Simulation summary

PBEsol gives monoclinic palladium nickel tin silicide (PdNi3Sn2Si2) (space group #6) (-1.5% biaxial strain in the (001) plane, other dimensions held) a mean nearest-neighbour distance of 2.341 Å, a minimum first-shell distance around Si of 2.238 Å and a distance from Si to its farthest first-shell neighbor of 2.465 Å.
PBE gives Ni4AgCuSn2 (space group R-3m) (+1.6% biaxial strain in the (0001) plane, other dimensions held) a mean nearest-neighbour distance of 2.581 Å, a minimum first-shell distance around Sn of 2.582 Å and a distance from Sn to its farthest first-shell neighbor of 3.081 Å.
PBEsol predicts that tetragonal barium hafnium zirconium oxide (Ba2HfZrO6) (space group #123) (on the lattice of Pb2HfZrO6) has a mean nearest-neighbour distance of 2.228 Å and a ⟨dNN⟩ (Ba site, 12-fold coordination) of 2.917 Å.
r²SCAN+D3(BJ) predicts that trigonal zirconium tantalum tin selenide (ZrTaSnSe6) (space group #156) (+1% uniaxial strain along [11-20], other dimensions held) has a mean nearest-neighbour distance of 2.661 Å, a minimum first-shell distance around Ta of 2.634 Å and a distance from Ta to its farthest first-shell neighbor of 2.641 Å.
rev-vdW-DF2 predicts that trigonal PbBrI (space group #156) (+1.6% biaxial strain in the (0001) plane, other dimensions held) has a mean nearest-neighbour distance of 3.142 Å, a minimum first-shell distance around Pb of 3.086 Å and a distance from Pb to its farthest first-shell neighbor of 3.254 Å.
PBE predicts that hexagonal intermetallic CoNi2Cu (space group #187) (on the lattice of CoAg2Cu) has a mean nearest-neighbour distance of 2.627 Å and a ⟨dNN⟩ (Ni site, 12-fold coordination) of 2.758 Å.
PBEsol gives trigonal Cs3BiSbBr9 (space group #156) (+2.25% shear strain between [11-20] and [1-100]) a mean nearest-neighbour distance of 3.000 Å, a minimum first-shell distance around Sb of 2.653 Å and a distance from Sb to its farthest first-shell neighbor of 2.928 Å.
PBE gives In2GaAlO6 (space group R3) (+3% uniaxial strain along [0001], other dimensions held) a mean nearest-neighbour distance of 1.985 Å, a minimum first-shell distance around O of 1.913 Å and a distance from O to its farthest first-shell neighbor of 2.291 Å.
PBE predicts that GeSn5O6 (space group Cm) (on the lattice of CdSn5O6) has a mean nearest-neighbour distance of 2.192 Å and a ⟨dNN⟩ (Ge site, 4-fold coordination) of 2.118 Å.
PBEsol gives a freestanding sheet of sodium bismuth chloride (NaBiCl4) (+4% biaxial strain in its plane) a mean nearest-neighbour distance of 2.727 Å, a thickness between the outermost atoms of 3.011 Å, a minimum first-shell distance around Cl of 2.668 Å and a distance from Cl to its farthest first-shell neighbor of 3.123 Å.
rVV10 predicts that CrNbS4 (space group P-6m2) (+1% biaxial strain in the (0001) plane, other dimensions held) (remark: doubtful) has a mean nearest-neighbour distance of 2.425 Å, a minimum first-shell distance around Nb of 2.481 Å and a distance from Nb to its farthest first-shell neighbor of 2.481 Å.
PBEsol predicts that a freestanding sheet of Ga2SSeTe has a mean nearest-neighbour distance of 2.530 Å, a thickness between the outermost atoms of 6.406 Å, an a-axis length of 3.688 Å and a Ga-site bond distance averaged over the first neighbor shell of 2.597 Å.
PBE predicts that rhombohedral Zn5S4Se (space group #160) (-2.25% uniaxial strain along [11-20], other dimensions held) has a mean nearest-neighbour distance of 2.353 Å, a minimum first-shell distance around Zn of 2.335 Å and a distance from Zn to its farthest first-shell neighbor of 2.469 Å.
PBE gives a freestanding sheet of CuZnPCl a mean nearest-neighbour distance of 2.310 Å, a thickness between the outermost atoms of 3.289 Å, an a-axis length of 3.931 Å and a ⟨dNN⟩ (Cu site, 4-fold coordination) of 2.383 Å.
r²SCAN gives trigonal intermetallic Au2CuInSn (space group #156) (-4.5% biaxial strain in the (11-20) plane, other dimensions held) a mean nearest-neighbour distance of 2.621 Å, a minimum first-shell distance around In of 2.655 Å and a distance from In to its farthest first-shell neighbor of 3.156 Å.
PBE predicts that hexagonal gold gallium oxide (AuGaO2) (space group #194) (on the lattice of AgGaO2) has a mean nearest-neighbour distance of 2.049 Å and a ⟨dNN⟩ (Au site, 2-fold coordination) of 2.118 Å.